DFT results

Ti₈TaZrHf₂ in C2/m was studied in OFR2 (remark: doubtful: it includes the strain energy of another functional's geometry), where its formation energy from the elements equals 0.0 eV atom⁻¹.